{"compound": "Mg3Ga2SiO8", "space_group": "P4_332", "method": "DFT-r2SCAN", "density [g cm⁻³]": 4.51, "energy above the convex hull of competing phases [meV atom⁻¹]": 56, "atomization energy per atom [eV per atom]": 5.41}
{"compound": "CsPbSb", "space_group": "P3m1", "method": "DFT-r2SCAN", "density [g cm⁻³]": 5.89, "energy above the convex hull of competing phases [meV atom⁻¹]": 17, "atomization energy per atom [eV per atom]": 2.47}
{"compound": "BSF", "space_group": "P6_3mc", "method": "r2SCAN+rVV10", "density [g cm⁻³]": 2.52, "energy above the convex hull of competing phases [meV atom⁻¹]": -9, "atomization energy per atom [eV per atom]": 5.04}
{"compound": "RbBaSb", "space_group": "P63/mmc", "method": "r2SCAN+rVV10", "density [g cm⁻³]": 4.82, "energy above the convex hull of competing phases [meV atom⁻¹]": -67, "atomization energy per atom [eV per atom]": 2.97}
{"compound": "MgCdZn2Te4", "space_group": "I-42m", "method": "r2SCAN+rVV10", "density [g cm⁻³]": 5.18, "energy above the convex hull of competing phases [meV atom⁻¹]": 16, "atomization energy per atom [eV per atom]": 2.69}
{"compound": "FeNi9", "space_group": "P4/m", "method": "DFT-r2SCAN", "density [g cm⁻³]": 9.11, "energy above the convex hull of competing phases [meV atom⁻¹]": 13, "atomization energy per atom [eV per atom]": 4.70, "electronic density of states at the Fermi level N(E_F) [per eV per atom]": 1.01}
{"compound": "SrHgSiS4", "space_group": "Pnn2", "method": "r2SCAN+rVV10", "density [g cm⁻³]": 4.42, "energy above the convex hull of competing phases [meV atom⁻¹]": -15, "atomization energy per atom [eV per atom]": 4.00}
{"compound": "V5C4", "space_group": "I4/m", "method": "DFT-PBEsol", "density [g cm⁻³]": 5.83, "energy above the convex hull of competing phases [meV atom⁻¹]": 38, "electronic density of states at the Fermi level N(E_F) [per eV per atom]": 0.64}
{"compound": "GaB4N4", "space_group": "P-6m2", "method": "r2SCAN+rVV10", "density [g cm⁻³]": 2.84, "energy above the convex hull of competing phases [meV atom⁻¹]": 77, "atomization energy per atom [eV per atom]": 6.44, "electronic density of states at the Fermi level N(E_F) [per eV per atom]": 0.06}
{"compound": "Pt3Tl2Sb", "space_group": "P6/mmm", "method": "r2SCAN+rVV10", "density [g cm⁻³]": 14.18, "energy above the convex hull of competing phases [meV atom⁻¹]": 241, "atomization energy per atom [eV per atom]": 4.33, "electronic density of states at the Fermi level N(E_F) [per eV per atom]": 0.75}
{"compound": "Pb4Al6O12Te", "space_group": "I-43m", "method": "DFT-r2SCAN", "density [g cm⁻³]": 5.22, "atomization energy per atom [eV per atom]": 5.50}
{"compound": "SrHfP2", "space_group": "R-3m", "method": "r2SCAN+rVV10", "density [g cm⁻³]": 6.05, "atomization energy per atom [eV per atom]": 5.34, "electronic density of states at the Fermi level N(E_F) [per eV per atom]": 0.098}
{"compound": "Fe2O3", "space_group": "C2/m", "experiment": "Fe2O3 (hexagonal, R-3c): density 5.24 g/cm³", "method": "r2SCAN+U", "density [g cm⁻³]": 4.46}
{"compound": "Ti3B2C", "space_group": "Cmcm", "method": "r2SCAN+D4", "density [g cm⁻³]": 4.92, "electronic density of states at the Fermi level N(E_F) [per eV per atom]": 0.419}
{"compound": "Ba3SrGa3Al3O12Te", "space_group": "R3", "method": "DFT-r2SCAN", "density [g cm⁻³]": 4.08, "energy above the convex hull of competing phases [meV atom⁻¹]": 23, "atomization energy per atom [eV per atom]": 5.57}
{"compound": "NaInSb4", "space_group": "C2/c", "method": "r2SCAN+rVV10", "density [g cm⁻³]": 5.25, "atomization energy per atom [eV per atom]": 2.67}